Simulation summary

Within PBEsol, the (10-10) Au2CuSn3 surface [No. 164] (film 7.4 angstroms in thickness) is found to have a work function φ of 4.28 eV.
A (010) film of S2TiV (thickness t ≈ 12 Å (ordered-cell indices)) was studied in rVV10, where its work function φ equals 3.40 eV.
The (11-20) surface of TaNbFe4Al2 [R-3m] (4.2 Å film) was studied in PBE (remark: doubtful), where its work function φ equals 4.52 eV.
the (11-20) InSe2Ta surface [No. 187] (film 8.5 angstroms in thickness) was studied in PBEsol, where its work function φ equals 4.25 eV.
Within LDA, a neutral Te vacancy in a sheet of CuTe (supercell of 32 atoms) (remark: doubtful) is found to have a work function φ of 4.77 eV.
the (110) B2CoFe3 surface [No. 42] (film 7.0 angstroms in thickness) was studied in r2SCAN (remark: doubtful), where its work function φ equals 4.23 eV.
Within LDA+U, the (101) CuO surface [No. 131] (film 5.0 angstroms in thickness) is found to have a work function φ of 5.77 eV. In the lab, CuO (tenorite, C2/c) shows a work function of 5.3 eV.
Within PBE, the (100) CN2Nb4 surface [No. 139] (film 6.6 angstroms in thickness) is found to have a work function φ of 3.44 eV.
Within r2SCAN, the (11-20) surface of NaCu4Sb2 [R-3m] (8.6 Å film) is found to have a work function φ of 4.27 eV.
Within vdW-DF2, the (11-20) AuGaHf surface [No. 187] (film 6.7 angstroms in thickness) is found to have a work function φ of 4.39 eV.
Within r2SCAN, Sb substituting for Se (next to 2 Mo and 1 W) in a sheet of MoSe4W (1/24 substitution) is found to have a work function φ of 5.40 eV.
Within PBEsol, a (111) film of In (about 9 Å thick) is found to have a work function φ of 3.93 eV.
the (111) Sn3Y surface [No. 221] (film 5.3 angstroms in thickness) was studied in PBEsol, where its work function φ equals 3.99 eV.
A (100) film of Pt2NiTe3 (about 8 Å thick (on the ordered crystal's own axes), with S for the outermost Te) was studied in PBEsol, where its work function φ equals 5.04 eV.
A (100) film of AgOPTh (thickness t ≈ 8 Å (ordered-cell indices)) was studied in PBEsol, where its work function φ equals 3.28 eV.
Within PBE, the (100) CoNiSi4 surface [No. 12] (film 18.7 angstroms in thickness) is found to have a work function φ of 4.90 eV.